First-principles data

A surface Si atom (bonded to 4 O, and to N of the adsorbate; 1.2 Å below the adsorbate-free surface's top heavy atom) beside the adsorbed product of the step O-AlMe2* + N2H4 → O-AlMe(NHNH2)* + CH4 (earlier: AlMe3 monomer binds at O-H and loses Me as CH4) on α-cristobalite SiO2(101) surface with 4.9 single silanol groups per nm² (adsorption density 0.61 nm⁻²) was studied in PBEsol ΔSCF on r2SCAN+rVV10 geometries (remark: its lab check passed, but had no case like this; the product may have lower forms), where its Si 2p3/2 binding energy (referenced to the vacuum level of the adsorbate-free surface, calibrated to one measured line) equals 108.81 eV and its ΔEB(Si 2p3/2) relative to the substrate line equals 0.41 eV. Within PBEsol ΔSCF on r2SCAN+rVV10 geometries, a surface Si atom (bonded to 3 Si, and to C of the adsorbate; 0.2 Å above the adsorbate-free surface's top heavy atom) beside intact adsorbed aniline on (2×2) adatom and rest-atom reconstruction of bare Si(111) (adsorption density 0.65 nm⁻²) (remark: the real surface's full reconstruction is left out) is found to have a Si 2p3/2 binding energy (referenced to the vacuum level of the adsorbate-free surface, calibrated to one measured line) of 104.57 eV and a ΔEB(Si 2p3/2) relative to the substrate line of 0.35 eV.